{"formula": "Nb2C", "sg": "Pnma", "case": "-1.6% uniaxial strain along [010]", "xc": "WC", "near-Fermi-level density of states (DOS, window half-width ≈ 0.4 eV) [states/eV per atom]": 0.416}
{"formula": "MnFeNi2", "sg": "Pmmm", "xc": "GGA-PBEsol", "near-Fermi-level density of states (DOS, window half-width ≈ 0.4 eV) [states/eV per atom]": 0.964, "largest local magnetic moment (spin contribution) [μ_B]": 2.842}